Simulation summary

elementary step MoO(C$_2$H$_5$)F$_3$* + * → MoO(C$_2$H$_4$)F$_3$* + H* on Mo(110); RPBE//rev-vdW-DF2; intrinsic activation energy of the surface step, from the adsorbed reactant: 0.80 eV
the reaction CH3C(CH)CH* → CH3CCH* + CH* on Al/Ni-terminated NiAl(110); r2SCAN+rVV10//rev-vdW-DF2 (remark: the same calculation in rev-vdW-DF2 missed its lab check); intrinsic activation energy of the surface step, from the adsorbed reactant: 0.97 eV
the reaction Si(CH3)3(OC(CF3)(CHC(CF3)(O)))* → Si(CH3)2(OC(CF3)(CHC(CF3)(O)))* + CH3* on Ru(0001); rev-vdW-DF2 (remark: this method missed its lab check); intrinsic activation energy of the surface step, from the adsorbed reactant: 0.83 eV; E$_{TS}$ relative to the gas-phase reactant: -1.96 eV
surface reaction CH$_2$NH$_2$_ads → CHNH$_2$_ads + H_ads on tetragonal MoSi$_2$(110) terminated by both Mo and Si atoms; r2SCAN+rVV10//rev-vdW-DF2 (remark: the same calculation in rev-vdW-DF2 missed its lab check); intrinsic activation energy of the surface step, from the adsorbed reactant: 0.80 eV
the reaction CH2CH(CH2)O* → CH2CHCH2* + O* on Rh(211); r2SCAN+rVV10//rev-vdW-DF2 (remark: the same calculation in rev-vdW-DF2 missed its lab check; the slab's lower magnetic state isn't used); intrinsic activation energy of the surface step, from the adsorbed reactant: 0.29 eV
CH$_3$CH* → CH$_3$C* + H* on Ni/Si-terminated NiSi(111); rev-vdW-DF2 (remark: this method missed its lab check); intrinsic activation energy of the surface step, from the adsorbed reactant: 1.15 eV
cyclo[C(CH$_3$)(SiH$_2$)CHCHCHCH]* decomposition to adsorbed methylcyclopentadienyl and SiH$_2$* over Si-terminated PtSi(011) (indexed with b < a < c); r2SCAN+rVV10//rev-vdW-DF2 (remark: the same calculation in rev-vdW-DF2 missed its lab check); intrinsic activation energy of the surface step, from the adsorbed reactant: 1.22 eV
reaction Ta(N(CH3)2)(NH3)* → Ta(N(CH3)2)(NH2)* + H* on N-terminated ε-TaN(10-11); RPBE//rev-vdW-DF2; intrinsic activation energy of the surface step, from the adsorbed reactant: 1.01 eV
reaction H2* → 2 H* on Al/Sc-terminated Al3Sc(111) precovered with 13.8 Al per nm², 1.16 nm² cell; optB88-vdW//rev-vdW-DF2 (remark: the same calculation in rev-vdW-DF2 missed its lab check on clean surfaces' barriers; only an estimate, as no saddle converged); intrinsic activation energy of the surface step, from the adsorbed reactant: 0.73 eV; reverse activation barrier from the separately adsorbed products: 0.56 eV; E$_{TS}$ relative to the gas-phase reactant: 0.67 eV
the reaction IrH(PF3)* → IrH* + PF3* on Si-terminated IrSi(011) (axes b < a < c); r2SCAN+rVV10//rev-vdW-DF2 (remark: the same calculation in rev-vdW-DF2 missed its lab check; a much lower path may exist; only an estimate, as no saddle converged); intrinsic activation energy of the surface step, from the adsorbed reactant: 2.07 eV
the reaction Mo(HN(CH3)2)(NH2)* → Mo(NH2)* + HN(CH3)2* on Mo/N-terminated β-Mo2N(001); optB88-vdW//rev-vdW-DF2 (remark: the same calculation in rev-vdW-DF2 missed its lab check); intrinsic activation energy of the surface step, from the adsorbed reactant: 0.72 eV
decomposition of adsorbed Ir(acac)3 to adsorbed Ir(acac)2 and adsorbed acetylacetonate on the iridium (111) surface precovered with 5.0 oxygen atoms per square nanometer, 1.61 nm² cell, acac: acetylacetonate; rev-vdW-DF2 (remark: this method missed its lab check on clean surfaces' barriers; DFT didn't follow the whole path); intrinsic activation energy of the surface step, from the adsorbed reactant: 1.23 eV